{"formula": "V3GaSi5", "sg": "P3121", "case": "(21-30) surface", "xc": "r2SCAN", "surface energy per unit area [J/m2]": 2.23}
{"formula": "tetragonal lanthanum arsenate", "sg": "I41/a, No. 88", "case": "(001) face", "xc": "r2SCAN", "VBM depth below vacuum [eV]": 7.19}
{"formula": "cubic CoNi4Zr", "sg": "F-43m, No. 216", "xc": "r2SCAN", "mean atomic volume [Å³ per atom]": 12.4}
{"formula": "ArHgXe34", "sg": "P-6m2", "case": "(21-30) surface", "xc": "r2SCAN+rVV10", "surface energy per unit area [J/m2]": 0.07}
{"formula": "Rb7Ga(BF4)Br7", "sg": "R3m", "xc": "G0W0 with the Bethe-Salpeter equation (from r2SCAN)", "theoretical optical band gap (G0W0-BSE) [eV]": 5.29, "lowest zero-momentum exciton energy E_X (G0W0/BSE) [eV]": 5.29, "theoretical exciton binding energy included in the optical gap [eV]": 1.27}
{"formula": "hexagonal P3SV4", "sg": "P63/mmc, No. 194", "case": "(10-10) face", "xc": "RPBE", "H adsorption energy (RPBE) [eV]": -0.13}
{"formula": "monoclinic CuPrS2", "sg": "P21/c, No. 14", "case": "neutral vacancy on the sulfur sublattice, S-rich", "xc": "r2SCAN", "defect formation energy [eV]": 3.55}
{"formula": "monoclinic BiO4Te", "sg": "Cc, No. 9", "xc": "r2SCAN", "shear modulus of elasticity [GPa]": 40, "tensile modulus [GPa]": 103}
{"formula": "monoclinic B32Co3Mn5", "sg": "P2/m, No. 10", "xc": "r2SCAN", "remark": "the magnetic order is undecided", "maximum local magnetic moment [Bohr magnetons]": 0.90, "spontaneous magnetization [T]": 0.17, "abs(P(E_F)) [%]": 46, "energy advantage of parallel spin alignment over the best alternative arrangement [meV per magnetic atom]": -4}
{"formula": "AlTaMoO6", "sg": "P21/c", "xc": "r2SCAN+rVV10", "E_f [eV per atom]": -2.83}
{"formula": "rhombohedral Hf9N24Ta7", "sg": "R3, No. 146", "xc": "r2SCAN", "magnetic moment per atom [Bohr magnetons per atom]": 0.00}
{"formula": "Li3Ga4AsTe6", "sg": "R3", "xc": "DD-r2SCANH with spin-orbit coupling", "DD-r2SCANH minimum direct gap minus fundamental gap [eV]": 0.00}
{"formula": "Ca2FeIr5B2", "sg": "P4/mbm", "xc": "r2SCAN", "density ρ [g/cm^3]": 13.40, "cohesion energy [eV per atom]": 6.16, "electronic density of states at the Fermi level N(E_F) [per eV per atom]": 0.263}
{"formula": "half-Heusler GePtTi", "case": "(110) face, slab: large", "xc": "the study of adsorption in HSE06 (starting from r2SCAN+rVV10's structures)", "remark": "at this coverage", "ΔE_ads(CO) at the HSE06 level [eV]": -1.65}
{"formula": "orthorhombic In2O5Sn", "sg": "Pnma, No. 62", "case": "(012) face", "xc": "r2SCAN", "surface energy per unit area [J/m2]": 1.07}
{"formula": "tetragonal Ba2O7Sr2", "sg": "P4/m, No. 83", "xc": "HSE06", "theoretical energy band gap [eV]": 4.25}
{"formula": "monoclinic CuGe4NiY6", "sg": "P2/c, No. 13", "case": "(010) face", "xc": "RPBE", "N adsorption energy (RPBE) [eV]": -1.28}
{"formula": "cubic AlNiPt6", "sg": "Fm-3m, No. 225", "xc": "r2SCAN", "magnetic moment per atom [Bohr magnetons per atom]": 0.23}
{"formula": "KAgMgSnO4", "sg": "P21/c", "case": "(011) surface", "xc": "r2SCAN", "surface energy per unit area [J/m2]": 0.86}
{"formula": "triclinic F7GaZn2", "sg": "P-1, No. 2", "case": "(010) face", "xc": "r2SCAN", "VBM depth below vacuum [eV]": 8.98}
{"formula": "orthorhombic COsY3", "sg": "Cmcm, No. 63", "xc": "PBEsol", "density ρ [g/cm^3]": 7.67, "energy relative to competing phases [meV atom⁻¹]": 151, "electronic density of states at the Fermi level N(E_F) [per eV per atom]": 0.81}
{"formula": "rhombohedral Ba3O12PbSn4", "sg": "R3m, No. 160", "xc": "HSE06", "theoretical energy band gap [eV]": 2.64}
{"formula": "monoclinic Ca7MoO32RaW7", "sg": "C2, No. 5", "xc": "r2SCANh", "theoretical energy band gap [eV]": 5.12}
{"formula": "orthorhombic IrMg2O4", "sg": "Imma, No. 74", "case": "(101) face", "xc": "r2SCAN", "surface energy per unit area [J/m2]": 1.41}
{"formula": "AgZn2AlTe4", "sg": "I-42m", "xc": "r2SCAN+rVV10", "density ρ [g/cm^3]": 5.52, "energy relative to competing phases [meV atom⁻¹]": 5, "cohesion energy [eV per atom]": 3.00}
{"formula": "monoclinic F5GaZn", "sg": "C2/c, No. 15", "case": "(10-2) face", "xc": "r2SCAN", "surface energy per unit area [J/m2]": 0.49}
{"formula": "monoclinic yttrium carbodiimide", "sg": "C2/m, No. 12", "xc": "DD-RSH-CAM with spin-orbit coupling", "theoretical energy band gap [eV]": 4.54}
{"formula": "orthorhombic AsCuNa2", "sg": "Cmcm, No. 63", "xc": "r2SCAN", "density ρ [g/cm^3]": 3.70, "energy relative to competing phases [meV atom⁻¹]": -30, "cohesion energy [eV per atom]": 2.70}
{"formula": "trigonal Al2Mg2Se3Te2", "sg": "P-3m1, No. 164", "xc": "HSE06", "theoretical min. direct gap [eV]": 2.97}
{"formula": "ZnSc4Hf(AsO4)6", "sg": "Imm2", "xc": "evGW0", "theoretical energy band gap [eV]": 6.96}
{"formula": "tetragonal AlIr2Sb2Ta", "sg": "I-42d, No. 122", "xc": "r2SCAN+rVV10", "density ρ [g/cm^3]": 11.96, "energy relative to competing phases [meV atom⁻¹]": 73, "cohesion energy [eV per atom]": 6.05, "electronic density of states at the Fermi level N(E_F) [per eV per atom]": 0.01}
{"formula": "monoclinic Hf6O11S", "sg": "P21/c, No. 14", "xc": "r2SCAN", "incompressibility [GPa]": 190}